Computed values

Calculations on Sr15CaCu8Ir8O48 [I-4] with r2SCAN+U yield a largest atomic moment of 1.12 μB, a magnetisation of 0.00 T and a lead of parallel spins over the best other order of -31 meV per magnetic atom.